LAK on r²SCAN geometries run on gallium zinc oxide (amorphous, 1 Ga per 2 Zn), Zn atom (bonded to 4 O at 1.90 to 2.25 Å), quenched structure 2, no defects (remark: such values missed their lab check; a learned potential made the glass) finished: C_Q (e²qQ/h) of ⁶⁷Zn = -26.4 MHz
r²SCAN run on a-In–Ga–Zn–O with cation ratio In:Ga:Zn = 2:1:1, Zn atom (bonded to 4 O; 2.01 Å from the defect) at an O vacancy (charge +2; the missing O was bonded to 2 Ga and 1 Zn; nearest metals Zn at 2.0 Å, Ga at 2.2 Å, Ga at 2.3 Å, Ga at 2.5 Å and Ga at 3.3 Å) (remark: such values missed their lab check; a learned potential made the glass) finished: C_Q (e²qQ/h) of ⁶⁷Zn = 25.3 MHz, EFG asymmetry parameter η = 0.40
LAK on r²SCAN geometries run on amorphous In-Ga-Zn oxide (In:Ga:Zn = 1:1:2), Zn atom (bonded to 5 O at 1.97 to 2.38 Å), defect-free, quenched sample 5 (remark: such values missed their lab check; a learned potential made the glass) finished: C_Q (e²qQ/h) of ⁶⁷Zn = -12.0 MHz
LAK on r²SCAN geometries run on amorphous In-Ga-Zn oxide (In:Ga:Zn = 1:1:4), Zn atom (bonded to 4 O at 1.85 to 2.25 Å), defect-free, quenched sample 2 (remark: such values missed their lab check; a learned potential made the glass) finished: C_Q (e²qQ/h) of ⁶⁷Zn = 35.0 MHz
LAK on r²SCAN geometries run on amorphous In-Ga-Zn oxide (In:Ga:Zn = 1:3:6), Zn atom (bonded to 3 O; to 4 O without the defect; 1.87 Å from the defect) at an O vacancy (charge 0; the missing O was bonded to 1 In, 1 Ga and 2 Zn; nearest metals Ga at 1.7 Å, Zn at 1.7 Å, Zn at 1.9 Å, In at 2.8 Å and Ga at 3.5 Å) (remark: such values missed their lab check; a learned potential made the glass) finished: C_Q (e²qQ/h) of ⁶⁷Zn = 25.6 MHz
LAK on r²SCAN geometries run on indium zinc oxide (amorphous, 1 In per 5 Zn), Zn atom (bonded to 4 O; 3.71 Å from the defect) at an O vacancy (charge 0; the missing O was bonded to 4 Zn; nearest metals Zn at 1.7 Å, Zn at 1.9 Å, Zn at 2.1 Å, Zn at 2.8 Å and Zn at 2.9 Å) (remark: such values missed their lab check; a learned potential made the glass; it may ionize in a larger cell; the sign means little, as η is near 1) finished: C_Q (e²qQ/h) of ⁶⁷Zn = -10.9 MHz
LAK on r²SCAN geometries run on a-In–Ga–Zn–O with cation ratio In:Ga:Zn = 1:2:1, Zn atom (bonded to 5 O at 1.96 to 2.19 Å), quenched structure 2, no defects (remark: such values missed their lab check; a learned potential made the glass) finished: C_Q (e²qQ/h) of ⁶⁷Zn = -23.2 MHz
r²SCAN with semicore states run on amorphous In-Zn oxide (In:Zn = 1:2), Zn atom (bonded to 4 O at 1.97 to 2.05 Å), defect-free, quenched sample 1 (remark: such values missed their lab check; a learned potential made the glass) finished: C_Q (e²qQ/h) of ⁶⁷Zn = 17.3 MHz